* RbKC2O2 (Cmcm), -3% [010] uniaxial strain: PBEsol energy relative to the unstrained cell 4.896 meV/atom, uniaxial stress, positive in tension -3.004 GPa